Calculated properties

* scandium tantalum hydride (ScTaH$_2$) (space group Pmmm), -0.75% equibiaxial strain in (001): DFT-PBE N(E) within ~0.2 eV of E$_F$ 0.357 states/eV per atom, mean magnitude of the group velocity on the Fermi surface 3.587 10⁵ m/s